Calculated properties

Task: estimate the learned potential, on a structure that it relaxed and DFT didn't result for a (101)-oriented monoclinic Al1 Co4 Fe1 surface (C2/m) (slab: large).
Answer: adsorption energy of O by a learned potential, on a structure that it relaxed and DFT didn't -0.81 eV

Task: estimate the learned potential, on a structure that it relaxed and DFT didn't result for a (100)-oriented tetragonal ordered BeGe₀.₅Si₀.₅P₂ surface (I4̄).
Answer: adsorption energy of O by a learned potential, on a structure that it relaxed and DFT didn't -1.81 eV, adsorption energy of S by a learned potential, on a structure that it relaxed and DFT didn't -2.08 eV, adsorption energy of OH by a learned potential, on a structure that it relaxed and DFT didn't -1.84 eV and adsorption energy of SH by a learned potential, on a structure that it relaxed and DFT didn't -1.61 eV

Q: What does learned potential, on a structure that it relaxed and DFT didn't give for a (110)-oriented orthorhombic B1 Co2 Fe1 surface (Pnma) (slab: large)?
A: The adsorption energy of O by a learned potential, on a structure that it relaxed and DFT didn't is -1.025 eV.

Task: estimate the learned potential, on a structure that it relaxed and DFT didn't result for a (101̄2)-oriented hexagonal Cu1 La1 Si1 surface (P6₃/mmc).
Answer: adsorption energy of O by a learned potential, on a structure that it relaxed and DFT didn't -2.12 eV

Q: What does learned potential, on a structure that it relaxed and DFT didn't give for a (110)-oriented bcc Fe surface (slab: large)?
A: The adsorption energy of O by a learned potential, on a structure that it relaxed and DFT didn't is -0.803 eV.

Task: estimate the learned potential, on a structure that it relaxed and DFT didn't result for a (013)-oriented alpha-Co₂Si surface (slab: large).
Answer: adsorption energy of O by a learned potential, on a structure that it relaxed and DFT didn't -0.50 eV

Task: estimate the learned potential, on a structure that it relaxed and DFT didn't result for the (510) surface of Fe7Al3 (C2/m) (slab: large).
Answer: adsorption energy of O by a learned potential, on a structure that it relaxed and DFT didn't -1.095 eV

Q: What does learned potential, on a structure that it relaxed and DFT didn't give for a (132)-oriented orthorhombic Al1 Fe2 Pt3 surface (Cmmm) (slab: large)?
A: The adsorption energy of O by a learned potential, on a structure that it relaxed and DFT didn't is -0.575 eV.

Q: What does learned potential, on a structure that it relaxed and DFT didn't give for a (013)-oriented η-Ta₂N₃ surface (Pnma) (slab: large)?
A: The adsorption energy of O by a learned potential, on a structure that it relaxed and DFT didn't is -0.053 eV.